Simulation summary

* AgAuSnSe4 (Imma): r2SCAN+rVV10 resistivity–mean free path product along the worst axis 52.8 ×10⁻¹⁶ Ω m²
* TlSrAlF6 (Imma): r²SCAN volume per atom 16 Å3/atom
* C6H12Br2N4NiO2 (P2_1/c): r2SCAN+rVV10 formation energy from the elements -0.4 eV atom⁻¹
* Rb2LiCeI6 (Fm-3m): r2SCAN+U shortest Li–I bond length 2.96 Å, shortest Ce–I bond length 3.11 Å, shortest Rb–I bond length 4.29 Å
* Ba2InSn2 (C2/m): r²SCAN interband contribution to ε2 at 0.5 eV 21, interband contribution to ε2 at 0.75 eV 19, interband contribution to ε2 at 1 eV 15, interband contribution to ε2 at 1.25 eV 16, interband contribution to ε2 at 1.5 eV 18, interband contribution to ε2 at 2 eV 20
* Nb2VMn5B2 (P4/mbm): r²SCAN plasma frequency 2.80 eV, root-mean-square Fermi velocity 2.61 ×10⁵ m/s, product of electrical resistivity ρ and carrier mean free path λ 17.7 ×10⁻¹⁶ Ω m², minimum plasma frequency 1.94 eV, highest plasma frequency ωp in any direction 3.99 eV, ρλ product along the best axis 9.47 ×10⁻¹⁶ Ω m²
* Y5ZrP6 (C2/m): r²SCAN (remark: metallic, and in good metals electrons carry most of the heat) ratio of bulk modulus to shear modulus 1.41, longitudinal wave velocity 6.50 km s⁻¹, transverse wave speed cT 3.92 km s⁻¹, average sound speed v_avg 4.34 km s⁻¹, Debye temperature TD 461 K, minimum lattice contribution to the thermal conductivity 1.0 W/(m·K)
* Sr2Cu4AuGe3 (P-4m2): r²SCAN Cu 3d orbital occupancy per atom 9.7, EF-referenced center of mass of the occupied Cu 3d partial DOS -3.12 eV, Au 5d orbital occupancy per atom 9.8, EF-referenced center of mass of the occupied Au 5d partial DOS -4.87 eV, Ge 4s orbital occupancy per atom 1.6, EF-referenced center of mass of the occupied Ge 4s partial DOS -8.54 eV
* Sc4Ir7Ge6 (Im-3m): r²SCAN average Sc Bader charge 1.70 e, average Ir Bader charge -1.02 e, average Ge Bader charge 0.06 e
* Ti2VB6 (P6/mmm): r²SCAN average Bader volume per Ti atom 8.1 Å³, average Bader volume per V atom 8.4 Å³, average Bader volume per B atom 8.3 Å³
* Pd3AgBi (P2_1/m): r²SCAN interband contribution to ε2 at 3 eV 11, interband contribution to ε2 at 5 eV 5.8
* TlBi(CO3)2 (C2/c): r²SCAN electron effective mass m* 0.92 m_e